DFT results

[DFT (LDA)] La1 Ni2 S6 Y1 (P4/mmm, #123): density of states within about 0.2 eV of the Fermi level = 0.566 states/eV per atom